Within PBE0-D3(BJ)//ωB97X-D3(BJ), the reactant complex of the gas-phase oxidative addition Ir(C2H4)Cp + CH3CH2I → Ir(C2H4)(C2H5)CpI (S = 0) (remark: not checked against measurements) is found to have an enthalpy relative to the separated reactants at 298 K of -108.6 kJ/mol. Within optB88-vdW//rev-vdW-DF2, the reaction Ni(EtCp)2(g) + Si2H6(g) → NiSi2(s) + 2 cyclo[C(CCH2)CHCHCHCH](g) + 6 H2(g) (remark: this method missed its lab check, putting depositions too far uphill) is found to have a reaction energy (electronic) of 3.87 eV, a ΔrG at 200 °C, pi = 1 bar for every gas of -0.55 eV, a ΔrG at 300 °C, pi = 1 bar for every gas of -1.29 eV and a ΔrG at 400 °C, pi = 1 bar for every gas of -2.04 eV. Off-center H on Si's site in VSi2 in P6222 was studied in RPBE (remark: not checked against measurements), where its formation energy relative to the most stable H site in the extreme V-rich limit, where a native defect has zero formation energy equals 0.42 eV, its formation energy relative to the most stable H site in the extreme Si-rich limit, where a native defect has zero formation energy equals 2.48 eV and its formation energy relative to the most stable H site, at the midpoint of the chemical potential range equals 1.23 eV. The (110) surface of Mo3Al in Pm-3n (outer planes as cut: Mo2/Mo2/Mo2/Al2 at depths of 0.0/0.9/1.8/2.6 Å) was studied in rev-vdW-DF2 (remark: not checked against measurements), where its surface energy per unit area (at mid-range chemical potentials) equals 3.7 J m-2, its surface energy per unit area (Al-poor limit) equals 3.5 J m-2 and its surface energy per unit area (Al-rich limit) equals 3.8 J m-2. Within PBE0-D3(BJ)//ωB97X-D3(BJ), dissociative electron attachment to gas-phase GeH3(NiPr2) producing GeH3⁻ and NiPr2 (remark: not checked against measurements) is found to have a thermodynamic threshold energy at 0 K of 1.21 eV. Within r2SCAN, an In atom (bonded to 5 O; 3.81 Å from the defect) at an O vacancy (charge +2; the missing O was bonded to 3 In; nearest metals In at 2.2 Å, In at 2.4 Å, In at 2.6 Å, In at 3.2 Å and In at 3.6 Å) in amorphous In2O3 (remark: not checked against measurements; a learned potential made the glass; without the cell's charged background, about 0.2 eV higher per unit of positive charge; with the core hole its sign may differ) is found to have an initial-state In 1s core-level binding energy shift relative to the In average in the defect-free film of 0.03 eV and an initial-state chemical shift of the In 1s XPS binding energy from the same atom's defect-free value of 0.03 eV. Within r²SCAN-D4//ωB97X-D3(BJ), the gas-phase dissociative ionization e⁻ + TiCp2 → TiCp⁺ + Cp + 2 e⁻ (remark: not checked against measurements) is found to have a thermodynamic threshold energy at 0 K of 10.21 eV. orthorhombic AlAuLa in Pnma (relaxed using the r2SCAN functional, b the shortest axis and a the longest) was studied in HSE06, where its a-axis ρ₀λ figure of merit in the constant-mean-free-path approximation equals 17.4 ×10⁻¹⁶ Ω m², its (ρ₀λ)_b, constant mean free path equals 16.4 ×10⁻¹⁶ Ω m², its ρλ along the c axis at constant λ equals 22.9 ×10⁻¹⁶ Ω m² and its product of bulk resistivity and electron mean free path ρ0λ (constant λ, conductivity averaged over directions) equals 18.5 ×10⁻¹⁶ Ω m². Within r²SCAN+rVV10, In-doped polar orthorhombic HfO2 (Pca2₁) with In on 6.25% of cation sites and charge-compensating vacancies on 1.56% of O sites (fully relaxed Hf30In2O63 supercell, one special quasi-random structure) is found to have an average volume per cation of 33.29 Å3 and a mean displacement of the anions along the polar axis from the cubic fluorite positions of 0.268 Å. the Σ53 (6-41)[11-2] symmetric tilt grain boundary in bcc Ta was studied in r2SCAN (remark: not checked against measurements; may depend on the cell's size), where its work of separation, W_sep equals 4.10 J m-2. gaseous SiH2BrI⁻ (doublet, anion of: bromoiodosilane) was studied in ωB97X-D3(BJ), where its ZPE equals 0.468 eV, its lowest harmonic frequency equals 100 cm^-1 and its highest harmonic vibrational frequency equals 2191 cm^-1. the gas-phase dissociative electron attachment e⁻ + GeF4(OH2) → GeF3(OH2) + F⁻ was studied in r²SCAN-D4//ωB97X-D3(BJ) (remark: not checked against measurements), where its thermodynamic threshold energy at 0 K equals 1.82 eV. the gas-phase reaction Lu(OMe)3 → LuH(OMe)2 + HCHO was studied in r²SCAN-D4//PBE0-D3(BJ) (remark: not checked against measurements; the saddle lies below the separated products), where its ΔH‡ (298 K), one step equals 166.2 kJ/mol. PH3 adsorbed on fluorinated β-Ga2O3(010) with 2.9 terminal and 8.7 bridging F per nm² (molecular adsorbate, areal density 0.73 nm⁻²) was studied in r²SCAN+rVV10 (remark: the surface is metastable, as it has a lower form; a bond of the surface opens), where its surface distortion energy equals 0.77 eV, its distortion energy of the adsorbate, E_dist,ads equals 0.23 eV, its interaction energy (E_int) of the distorted fragments, adsorbate and surface equals -2.47 eV, its nonlocal dispersion component of E_ads equals -0.16 eV, its zero-point vibrational energy difference upon adsorption equals 0.13 eV and its ω_max of the adsorbate (harmonic) equals 2542 cm^-1. As on Si's site next to C on Si's site in diamond cubic Si in Fd-3m (net spin 1 μB at charge 0 and 0 μB at charge -1) was studied in HISS (remark: the pair isn't bound at some charges; such barriers missed their lab check, and real ones can be far lower), where its classical barrier for electron capture at charge state 0 (configuration-coordinate diagram) equals 0.01 eV, its Marcus barrier height for electron trapping at the defect with charge 0 equals 0.01 eV and its Marcus barrier for valence-band hole capture by the -1 charge state equals 1.56 eV. Within r2SCAN, Cl on O's site in amorphous In-Zn oxide (In:Zn = 1:1) (at an O site originally bonded to Zn at 1.96 Å, In at 2.09 Å, In at 2.14 Å, Zn at 2.22 Å, Fermi level at the conduction band minimum, against ½Cl2 and ½O2) (remark: a learned potential made the glass; not checked against measurements; one site in one model; in a larger cell the conduction band may take its electrons; includes a lasting rearrangement of the glass) is found to have an energy of formation for charge state -1 of 3.24 eV. Within r²SCAN on r²SCAN+rVV10 geometries, the reaction Si-O + HF → Si-F + H-O of one molecule with one Si-O bond in borosilicate glass with four B to 15 Si (modelled as Si30B8O72) (at one 1.63 Å bond picked as typical, with the attacked Si bonded to 4 O, and the leaving O to 2 Si at an angle of 126° to the bond) (remark: the same calculation in r2SCAN+rVV10 missed its lab check on reaction energies; the glass is a bond-switching model) is found to have a ΔrE relative to the infinitely separated molecule and glass, negative if exoergic of 0.37 eV. Co at an interstitial site (Co_i) in baddeleyite-type hafnium dioxide (charge +1, spin 1, about Ci symmetry, nucleus: Hf with 7 O at 2.03 to 2.27 Å, 4.7 Å from the atom with the most spin, mean of 2 alike) was studied in DD-PBE0 on HSE06 geometries, where its net spin within the atom's Voronoi cell equals 0.002 electrons. Within HSE06-D3(BJ)//r²SCAN+rVV10, the ligand transfer Cl* + Zn(C2H5)2 → C2H5* + ZnCl(C2H5), which hands C2H5 to a top Cu atom (originally bonded to 4 Cl) on CuCl2(001) slab (1.67 nm² supercell) (remark: not checked against measurements; a lower magnetic state may exist; the product has a lower form) is found to have a ΔE_rxn (separated reactants → separated products) of 1.10 eV. The etch step (*O)2SiF2 + CH2F2(g) → (*O)SiF3 + *OCH2F (CH2F2 breaking the Si-O back bond; once the site has reacted with 1 HF) on amorphous SiO2 slab terminated with OH at an areal density of 4.1 nm⁻² (central Si with r(Si–F) = 1.57, 1.58 Å and r(Si–O) = 1.60, 1.61 Å before reaction, scissile bond 1.61 Å, A_cell = 1.45 nm²) was studied in r²SCAN+rVV10 (remark: one patch of a glass that a learned potential made; one site of one small amorphous model; the surface is metastable, as it has a lower form), where its new Si-F bond length in the product equals 1.58 Å and its new O-C bond length in the product equals 1.40 Å. vulcanite cupric telluride in Pmmn (r2SCAN-optimized geometry with lattice parameters a < b < c) was studied in r²SCAN with spin–orbit coupling (remark: without dispersion, so weakly bound layers or chains may lie too far apart; the lattice has imaginary phonons at 295 K in one or more functionals), where its G/A (ballistic) across (001) equals 0.0616 ×10¹⁵ S/m², its G/A (ballistic) across (100) equals 0.590 ×10¹⁵ S/m², its G/A (ballistic) across (010) equals 0.442 ×10¹⁵ S/m², its G/A (ballistic) across (110) equals 0.621 ×10¹⁵ S/m², its G/A (ballistic) across (101) equals 0.541 ×10¹⁵ S/m² and its G/A (ballistic) across (011) equals 0.389 ×10¹⁵ S/m². the elementary step hfac* + HCOOH* → H(hfac)* + HCOO* over Cu(111) (Hhfac: hexafluoroacetylacetone (enol), hfac: hexafluoroacetylacetonate) was studied in optB88-vdW//rev-vdW-DF2 (remark: not checked against measurements), where its surface reaction energy ΔE, each adsorbate in its own cell equals -0.28 eV. TiCl adsorbed on Si-terminated C54-TiSi2(111) was studied in rev-vdW-DF2 (remark: this method missed its lab check), where its formation energy relative to Ti(s), HCl(g) and H2(g) equals -2.38 eV. Within DD-r²SCAN, Co substituting for Ga (Co_Ga) in GaN (gallium mononitride) (spin state with total moment 5 μB for defect charge +1 and 4 μB for defect charge 0) (remark: such values missed their lab check) is found to have a Franck–Condon relaxation energy in charge state +1 after a vertical transition from charge state 0 of 0.40 eV, a Huang-Rhys parameter for charge state +1, from the relaxed geometry of charge state 0 of 6.6, an effective phonon energy ħΩ in charge state +1, along the +1/0 configuration coordinate of 51 meV, a Franck–Condon relaxation energy in charge state 0 after a vertical transition from charge state +1 of 0.42 eV, a Huang-Rhys parameter for charge state 0, from the relaxed geometry of charge state +1 of 6.8 and an effective phonon energy ħΩ in charge state 0, along the +1/0 configuration coordinate of 53 meV. Within r2SCAN, an In atom (bonded to 6 O at 2.11 to 2.37 Å) in a-InGaZnO (In:Ga:Zn = 1:3:2) (defect-free, melt-quenched sample 4) (remark: such values missed their lab check, which had only other elements; a learned potential made the glass) is found to have a ¹¹⁵In NMR quadrupolar coupling parameter C_Q of -240 MHz and an asymmetry parameter of the nuclear quadrupole interaction of 0.75. *MoO2(C2H5)F → *MoO2(C2H4)F + *H over Mo(110) was studied in r²SCAN+rVV10//rev-vdW-DF2 (remark: the same calculation in rev-vdW-DF2 missed its lab check), where its activation energy from the adsorbed reactant equals 0.41 eV. O vacancy with 2 added F atoms near the amorphous Al2O3/amorphous InGaZnO4 interface (2.5 Å deep in a-InGaZnO4, measured from interface 2) was studied in HSE06 (remark: one site in one model; a nearby site is lower; a lower state of another sort isn't counted; a lower structure may be missing; not checked against measurements), where its binding energy relative to 2 separated F interstitials 6.3 Å deep in amorphous InGaZnO4 (positive for binding), with the Fermi level at the a-InGaZnO4 VBM equals -3.09 eV and its dissociation energy into 2 separate interstitial F atoms 6.3 Å into amorphous InGaZnO4 (positive if bound), Fermi level at midgap in amorphous InGaZnO4 equals 2.15 eV. COH* dissociation into OH* and C* on Ir(111) was studied in RPBE//rev-vdW-DF2, where its activation energy from the adsorbed reactant equals 1.80 eV. Within HSE06 on r²SCAN geometries, an In atom (bonded to 5 O; to 6 O without the defect; 2.70 Å from the defect) at an O vacancy (charge 0; the missing O was bonded to 3 In and 1 Zn; nearest metals Zn at 1.8 Å, In at 2.1 Å, In at 2.6 Å, In at 2.7 Å and Ga at 3.1 Å) in amorphous In-Ga-Zn oxide (In:Ga:Zn = 4:2:3) (remark: such values missed their lab check, which had only other elements; a learned potential made the glass) is found to have a ¹¹⁵In NMR quadrupolar coupling parameter C_Q of -186 MHz. the gas-phase reaction SnH2Et2 → SnH2Et + Et was studied in PBE0-D3(BJ), where its bond dissociation enthalpy at 298 K equals 259.1 kJ/mol and its reaction entropy at 298 K and 1 bar equals 193 J/(mol K). Within PBEsol, the band of the rock of GeH3 bonded to Si (mixed with the motion of the slab's own bonds; 4 modes per cell) at the reacting site after the step Ge2H6(g) → GeH3* + GeH3* (at the two atoms of one dimer (bare Si and bare Si)) on (001)-oriented Si0.25Ge0.75 (2×1 surface, H-capped apart from the active site) (2.5 nm² surface cell) (remark: not checked against measurements; the product may have lower forms; rough, from few k-points) is found to have an IR intensity per cell summed over both in-plane directions of 45 km/mol. Within HSE06-D3(BJ)//r²SCAN+rVV10, the reaction Mo(CO)6 → Mo(CO)5* + CO at a full inhibitor layer of aniline (bound by aniline + OH* → C6H6N* + H2O; 4.5 per nm²) on amorphous Al2O3 with 7.2 OH per nm² (1.11 nm² cell) (remark: not checked against measurements; from a constrained structure, not a true saddle; one patch of a glass that a learned potential made; the slab has a lower form) is found to have a ΔE‡ relative to the separated reactants of 7.50 eV and an activation barrier from the adsorbed state of 7.90 eV.